Calculated properties

With r²SCAN, we obtain for Nb3Al2N (space group P4132) an absorption of a small sphere in water (400 to 700 nm) of 13 μm²/μm³ and an absorption of a small sphere in water (700 to 1350 nm) of 4.6 μm²/μm³.